First-principles data

Formula & Symmetry & System & Functional & Remark & Electron affinity [eV] & experiment \\
\hline
SnS (tin sulfide) & Pnma & (010) facet, 8.0 Å thick film & GGA-PBEsol & - & 4.1 & SnS (Pnma): electron affinity 3.65 eV (single crystal, 300 K, XPS and IPES) \\
Sn$_3$SSe$_5$ & Cm & nanosheet, 2-layer & DFT-LDA & doubtful & 5.5 & - \\